[Boltzmann equation in r2SCAN+rVV10] Sb₂AsS₂ (#12) (remark: relaxed again to a volume 9% larger than its try's): mean phonon Γ/ω (r2SCAN+vdW, 300 K) = 11.6 %
[Boltzmann equation in r2SCAN+rVV10] InSbTe3 (P21/m), temperature: 300: mean phonon Γ/ω (r2SCAN+vdW, 300 K) = 3.7 %, relative coherence contribution to the lattice thermal conductivity at 300 K (BTE, r2SCAN) = 11.64 %
[Boltzmann equation in r2SCAN+D4] La₄Rh₂Br₃ (#166), temperature: 300: mean phonon Γ/ω (r2SCAN+vdW, 300 K) = 2.0 %, relative coherence contribution to the lattice thermal conductivity at 300 K (BTE, r2SCAN) = 4.68 %
[Boltzmann equation in r2SCAN+rVV10] Ge₃TeSe₂ (#164), temperature: 300: mean phonon Γ/ω (r2SCAN+vdW, 300 K) = 1.8 %, relative coherence contribution to the lattice thermal conductivity at 300 K (BTE, r2SCAN) = 2.97 %
[Boltzmann equation in r2SCAN+rVV10] TlEr₃Te₂ (#12), temperature: 300: mean phonon Γ/ω (r2SCAN+vdW, 300 K) = 0.6 %
[Boltzmann equation in r2SCAN+rVV10] ZrSnSe₄ (#10), temperature: 300: mean phonon Γ/ω (r2SCAN+vdW, 300 K) = 5.7 %, relative coherence contribution to the lattice thermal conductivity at 300 K (BTE, r2SCAN) = 7.00 %
[Boltzmann equation in r2SCAN+rVV10] Hg₅Te₄Se (#82), temperature: 300: mean phonon Γ/ω (r2SCAN+vdW, 300 K) = 11.9 %
[Boltzmann equation in r2SCAN+D4] La₂RhBr₂ (#164), temperature: 300: mean phonon Γ/ω (r2SCAN+vdW, 300 K) = 2.8 %, relative coherence contribution to the lattice thermal conductivity at 300 K (BTE, r2SCAN) = 5.27 %
[Boltzmann equation in r2SCAN+rVV10] Sr4Bi2O (I4mm): mean phonon Γ/ω (r2SCAN+vdW, 300 K) = 24.0 %
[Boltzmann equation in r2SCAN+rVV10] HgP2 (P63/mmc): mean phonon Γ/ω (r2SCAN+vdW, 300 K) = 19.5 %
[Boltzmann equation in r2SCAN+rVV10] Hg₂CdSe₃ (#9): mean phonon Γ/ω (r2SCAN+vdW, 300 K) = 10.0 %
[Boltzmann equation in r2SCAN+D4] GeCl (R-3m): mean phonon Γ/ω (r2SCAN+vdW, 300 K) = 9.5 %
[Boltzmann equation in r2SCAN+rVV10] AgHg2GaS4 (I-42m): mean phonon Γ/ω (r2SCAN+vdW, 300 K) = 10.8 %